DFT results

Cs2Ag2SrBr6 [C2/m] | r2SCAN+rVV10 | nearest neighbours (Ag–Br): 2.56 Å | nearest neighbours (Sr–Br): 3.00 Å | nearest neighbours (Cs–Br): 3.62 Å
IrCu3 [P4/nmm] | DFT (r2SCAN) | nearest neighbours (Cu–Cu): 2.48 Å | nearest neighbours (Ir–Ir): 2.64 Å
cubic Ba₄Cu₃O₉Ti [Pm3̄n] | r2SCAN+U | nearest neighbours (Cu–O): 1.95 Å | nearest neighbours (Ti–O): 2.00 Å | nearest neighbours (Ba–O): 2.79 Å
cubic CaO₁₂Rb₄U₃ [Im3̄m] | DFT (r2SCAN) | nearest neighbours (U–O): 1.95 Å | nearest neighbours (Ca–O): 2.39 Å | nearest neighbours (Rb–O): 3.07 Å
orthorhombic SSeU [Pnma] | DFT (r2SCAN) | nearest neighbours (U–S): 2.75 Å | nearest neighbours (U–Se): 3.06 Å
monoclinic As₂Ce₃N₂ [C2/m] | DFT (r2SCAN) | nearest neighbours (Ce–N): 2.26 Å | nearest neighbours (Ce–As): 2.90 Å
monoclinic AmNbO₆Yb₂ [Pc] | DFT (r2SCAN) | nearest neighbours (Nb–O): 2.00 Å | nearest neighbours (Yb–O): 2.24 Å | nearest neighbours (Am–O): 2.39 Å
monoclinic FeNa₂O₈P₂Zn [P2₁/c] | r2SCAN+U | nearest neighbours (P–O): 1.53 Å | nearest neighbours (Zn–O): 1.96 Å | nearest neighbours (Fe–O): 1.99 Å | nearest neighbours (Na–O): 2.30 Å
tetragonal ordered Sr₀.₂Ca₀.₈Ag [P4/mmm] | DFT (r2SCAN) | nearest neighbours (Ca–Ag): 3.16 Å | nearest neighbours (Sr–Ag): 3.37 Å
monoclinic NNaO [P2₁/c] | DFT (r2SCAN) | nearest neighbours (N–N): 1.27 Å | nearest neighbours (N–O): 1.34 Å | nearest neighbours (Na–O): 2.34 Å
Np2O5 [P2/c] | r2SCAN+U | nearest neighbours (Np–O): 1.87 Å
Mg3GaSn2 [Cmmm] | DFT (r2SCAN) | nearest neighbours (Mg–Ga): 3.03 Å | nearest neighbours (Mg–Sn): 3.03 Å
monoclinic La₃RhZn [C2/m] | DFT (r2SCAN) | nearest neighbours (Zn–Zn): 2.53 Å | nearest neighbours (La–Rh): 2.73 Å
tetragonal CeCuKTe₄ [P4/nmm] | r2SCAN+rVV10 | nearest neighbours (Cu–Te): 2.66 Å | nearest neighbours (Te–Te): 3.13 Å | nearest neighbours (Ce–Te): 3.25 Å | nearest neighbours (K–Te): 3.48 Å
tetragonal Al₃Co₂ [I4/mmm] | DFT (r2SCAN) | nearest neighbours (Co–Al): 2.42 Å
orthorhombic BaGe₂Pd₅ [Immm] | DFT (r2SCAN) | nearest neighbours (Pd–Ge): 2.43 Å | nearest neighbours (Ba–Ge): 3.37 Å
orthorhombic AgCuS₂Tl₂ [Ibam] | r2SCAN+rVV10 | nearest neighbours (Cu–S): 2.41 Å | nearest neighbours (Ag–S): 2.65 Å | nearest neighbours (Tl–S): 3.01 Å
orthorhombic CGeV₃ [Cmcm] | DFT (r2SCAN) | nearest neighbours (V–C): 2.00 Å | nearest neighbours (V–Ge): 2.53 Å
orthorhombic CoSn₂ [Cmce] | DFT (r2SCAN) | nearest neighbours (Co–Sn): 2.68 Å
monoclinic C₅H₈AgBrN₂ [C2/m] | r2SCAN+rVV10 | nearest neighbours (C–H): 1.08 Å | nearest neighbours (C–N): 1.35 Å | nearest neighbours (Ag–C): 2.07 Å | nearest neighbours (Ag–Br): 2.48 Å
tetragonal CsN₂Ta [I4̄2d] | DFT (r2SCAN) | nearest neighbours (Ta–N): 1.93 Å | nearest neighbours (Cs–N): 3.39 Å
tetragonal Ca₂Ga₄PdRh₃ [P4̄m2] | DFT (r2SCAN) | nearest neighbours (Rh–Ga): 2.45 Å | nearest neighbours (Pd–Ga): 2.49 Å | nearest neighbours (Ca–Ga): 3.22 Å
monoclinic K₂MnO₆Tl₂ [C2/m] | DFT (r2SCAN) | nearest neighbours (Mn–O): 1.93 Å | nearest neighbours (Tl–O): 2.28 Å | nearest neighbours (K–O): 2.68 Å
orthorhombic Ag₆CuZn₅ [Immm] | DFT (r2SCAN) | nearest neighbours (Ag–Zn): 2.70 Å | nearest neighbours (Cu–Ag): 2.73 Å
monoclinic AgLi₃Np₂S₆ [C2/m] | DFT (r2SCAN) | nearest neighbours (Li–S): 2.51 Å | nearest neighbours (Np–S): 2.55 Å | nearest neighbours (Ag–S): 2.75 Å
rhombohedral BaIn₄PdPt₂ [R3̄m] | DFT (r2SCAN) | nearest neighbours (Pt–In): 2.79 Å | nearest neighbours (Pd–In): 2.83 Å | nearest neighbours (Ba–In): 3.52 Å
monoclinic Mg₁₇RhZn₁₁ [Cm] | DFT (r2SCAN) | nearest neighbours (Rh–Zn): 2.54 Å | nearest neighbours (Zn–Zn): 2.57 Å | nearest neighbours (Mg–Rh): 2.74 Å | nearest neighbours (Mg–Zn): 2.76 Å | nearest neighbours (Mg–Mg): 2.90 Å
orthorhombic C₇Cr₂Sc₅ [Cmmm] | DFT (r2SCAN) | nearest neighbours (C–C): 1.34 Å | nearest neighbours (Cr–C): 1.96 Å | nearest neighbours (Sc–C): 2.19 Å
monoclinic AsMg₃P [P2₁/m] | r2SCAN+rVV10 | nearest neighbours (Mg–P): 2.47 Å | nearest neighbours (Mg–As): 2.68 Å
orthorhombic B₄MoTa [Immm] | DFT (r2SCAN) | nearest neighbours (B–B): 1.77 Å | nearest neighbours (Mo–B): 2.41 Å | nearest neighbours (Ta–B): 2.41 Å
tetragonal BIr₂ScSi [I4mm] | DFT (r2SCAN) | nearest neighbours (Si–B): 2.12 Å | nearest neighbours (Ir–B): 2.21 Å | nearest neighbours (Sc–Ir): 2.91 Å
monoclinic Cr₅S₈Sr [Cm] | DFT (r2SCAN) | nearest neighbours (Cr–S): 2.35 Å | nearest neighbours (Sr–S): 3.06 Å